| Formula | System | Theory | Remark | Smallest principal component of the static permittivity tensor | Second-largest principal static dielectric constant | Largest eigenvalue of the static dielectric tensor |
|---|---|---|---|---|---|---|
| rutile TiO2 with 1 Al for Ti and 1 Cl for O in 16 formula units | lowest arrangement found, stress-free, space group Cm, the ideal rutile cell's axes a ≤ b, single domain at 0 K and fixed strain | r2SCAN+rVV10 with PBEsol's Born charges and ε∞ | this method missed its lab check; the rutile cell can't hold a distortion that may lower it; a very soft mode makes the permittivity uncertain along one axis; the cell is polar, so this may be a frozen ferroelectric's response; undoped rutile TiO2 comes out much too soft | 55.5 | 138 | 550 |
| perovskite (SrTiO3)_4 containing 1 Sr-site La and 1 Ti-site Al | lowest arrangement found, (001) film clamped to the lattice of SrRuO3, space group P1, pseudocubic axes a ≤ b, single domain at 0 K and fixed strain | GGA-PBEsol | the same calculation in r2SCAN+rVV10 missed its lab check; a very soft mode makes the permittivity uncertain normal to the film; for one orientation of the dopants; the cell is polar, so this may be a frozen ferroelectric's response; omits the quantum motion that keeps real SrTiO3 non-polar | 61.1 | 138 | 640 |